First-principles data

| crystal | system | theory | remark | In 1s BE shift (initial state only) vs. mean In BE of the defect-free film [eV] | defect-induced initial-state shift in the In 1s binding energy of the same atom [eV] |
|---|---|---|---|---|---|
| InGaZnO4 in the amorphous phase | In atom (bonded to 6 O; 3.88 Å from the defect) at an O vacancy (charge +2; the missing O was bonded to 2 Ga and 1 Zn; nearest metals Zn at 1.9 Å, Ga at 2.1 Å, Ga at 2.7 Å, In at 3.6 Å and Ga at 3.8 Å) | r²SCAN | not checked against measurements; a learned potential made the glass; includes a lasting rearrangement of the glass; without the cell's charged background, about 0.2 eV higher per unit of positive charge; with the core hole its sign may differ | 0.02 | 0.18 |